Calculated properties

compound; symmetry; theory; result
K2HgCdSb2 (potassium mercury cadmium antimonide); P-4m2; r2SCANh; mean atomic volume 32 Å^3/atom
SnTaS2 (tin tantalum sulfide); P63/mmc; r2SCAN; "current spin polarization P (majority minus minority) 0.0 %; min. plasma freq. over all directions 2.52 eV; highest Drude plasma frequency along any direction 5.03 eV; product of bulk resistivity and electron mean free path 25.8 10⁻¹⁶ Ω m²; ρλ along the best axis 19.6 10⁻¹⁶ Ω m²; ρλ along the worst axis 70.9 10⁻¹⁶ Ω m²"
AuSiP; R3m; DD-r2SCANH with spin-orbit coupling; calculated bandgap 1.3 eV
Li2RhSb (lithium rhodium antimonide); F-43m; r2SCAN; "mass density 6.56 g/cm³; formation energy with respect to competing phases 80 meV atom⁻¹; cohesive energy per atom 3.38 eV atom⁻¹; DOS at the Fermi level 0.44 per eV per atom"